Calculated properties

GaAl2BN4 (I-42m), under 3 GPa
functional: DFT-HSE06
calculated smallest direct gap: 4.379 eV

Ba2ZnTe2F2 (P-4m2), +3.38% shear, axes [001] and [100]
functional: DFT-HSE06
calculated band gap E_g: 2.40 eV

CsRb2TaSe4 (I-42m)
functional: DFT-PBEsol
hole effective mass (harmonic mean over directions): 1.196 m_0

HgAlSBr (P3m1)
functional: PET-MAD-S 1.6+D3(BJ) (machine-learned potential)
lowest zone-center optical phonon frequency (negative if imaginary): 21.14 1/cm

CdHfO3 (R-3), under biaxial strain of +2.4% in the (10-10) plane, other dimensions fixed
functional: DFT-HSE06
calculated smallest direct gap: 4.357 eV
strain energy E_s: 14.69 meV/atom
direction-averaged in-plane stress σ_ip (positive for tension): 7.026 GPa

Ba2AuSb (Amm2)
functional: WC
DOS near E_F (about ±0.2 eV): 0.342 states/eV per atom
average Fermi velocity: 2.344 10⁵ m/s

Sr3Ca3SiS8 (R-3m)
functional: DFT-r2SCAN
remark: without LO-TO splitting
highest-frequency Γ mode without LO–TO splitting: 323 1/cm

Mg6SnO8 (Fm-3m)
functional: MS1
ΔH_f: -2.58 eV per atom

Hf3PbO8 (Immm), under biaxial strain of -3% in the (001) plane, other dimensions fixed
functional: DFT-HSE06
calculated band gap E_g: 3.60 eV

thortveitite-type Sc2Si2O7, +3% biaxial strain parallel to (100)
functional: PET-OMat-S (machine-learned potential)
strain energy E_s: 15.90 meV/atom
direction-averaged in-plane stress σ_ip (positive for tension): 7.168 GPa

Cs3RbSe2 (P-4m2)
functional: r²SCAN+D3(BJ)
remark: without LO-TO splitting
highest-frequency Γ mode without LO–TO splitting: 109 1/cm

rocksalt HfC (Fm-3m), +2% biaxial strain parallel to (111)
functional: DFT-r2SCAN
cell volume per atom: 12.9 Å3/atom